Crystal	Symmetry	Case	Functional	Remark	Vacuum work function [eV]
AgAu6In2	-	film, in (100) orientation,, around 9 angstroms thick, outermost indium swapped out for copper	HSEsol	-	4.79
(110)-oriented Cl4Np surface	I41/amd, tetragonal	slab thickness = 14.5 Å	DFT (PBEsol)	doubtful	6.32
(0001)-oriented AsCuZn surface	P-3m1, trigonal	slab thickness = 21.6 Å	DFT (PBEsol)	-	5.13
(110)-oriented Mo2Ta surface	P4/mmm, tetragonal	slab thickness = 9.0 Å	WC	-	4.31
(110)-oriented MgNbPt2 surface	P4/mmm, tetragonal	slab thickness = 4.0 Å	r2SCAN+SOC	-	4.34
(010)-oriented BiTe2Y3 surface	C2/m, monoclinic	slab thickness = 13.0 Å	r2SCAN meta-GGA	-	2.89
HfNi2As2	P-3m1	(11-20) surface, 7.9 Å film	DFT-LDA	-	4.84
(10-10)-oriented AlSiY surface	P-62m, hexagonal	slab thickness = 12.1 Å	r2SCAN+SOC	-	3.05
(110)-oriented FeMo2Ta3 surface	P4/mmm, tetragonal	slab thickness = 4.5 Å	r2SCAN meta-GGA	doubtful	4.56
(100)-oriented B2Ti2W surface	P4/mbm, tetragonal	slab thickness = 6.0 Å	TM	-	3.97
Y2MnGa3	P63/mmc	(10-10) surface, 4.8 Å film	r2SCAN+rVV10	-	3.16
CuInRhZr	-	film, in (110) orientation,, around 9 angstroms thick, outermost copper swapped out for silver	vdW-DF3-opt2	-	4.33
(010)-oriented As3Fe2Ti4 surface	Amm2, orthorhombic	slab thickness = 5.5 Å	r2SCAN+rVV10	doubtful	3.91
TiCo2Al	-	(100) film, about 9 Å thick (on the ordered crystal's own axes), with Ni for the outermost Al	DFT (PBEsol)	doubtful: the cells may be in different spin or electronic states, so their differences needn't come from the stated change	4.17
Nb4SiBi2	I4/mcm	(101) surface, 11.1 Å film	HSE06 hybrid DFT	-	3.93
Ge2S3Te	-	2D slab	DFT-LDA	doubtful	5.57
(10-10)-oriented In5Sr surface	P6/mmm, hexagonal	slab thickness = 9.0 Å	r2SCAN meta-GGA	-	3.86
(11-20)-oriented ScZn2 surface	P6/mmm, hexagonal	slab thickness = 8.6 Å	HSE06 hybrid DFT	-	4.25
(100)-oriented PdZn8 surface	I4/mmm, tetragonal	slab thickness = 8.1 Å	r2SCAN+SOC	-	3.95
(10-10)-oriented InSbTe2 surface	R-3m, rhombohedral	slab thickness = 3.8 Å	WC	-	4.62
Co2Si3	-	film, in (0001) orientation,, around 9 angstroms thick, outermost silicon swapped out for aluminum	TM	-	3.98
(10-10)-oriented Al3Au2Hf3Rh surface	P-62m, hexagonal	slab thickness = 17.3 Å	vdW-DF-cx	-	3.30
(110)-oriented AlFeHfPt surface	F-43m, cubic	slab thickness = 10.9 Å	r2SCAN meta-GGA	-	4.47
(100)-oriented Ag5Cu3 surface	I4mm, tetragonal	slab thickness = 9.9 Å	r2SCAN+SOC	-	4.24